substitutional Zr at a site 4.6 Å below the Ru(10-10) surface by rev-vdW-DF2 → height of Zr above the clean surface's top atoms -4.56 Å, displacement of Zr from the lattice site 0.04 Å, distance from Zr to the nearest Ru 2.71 Å, Bader charge of Zr 1.41 e, largest displacement of a host atom 0.10 Å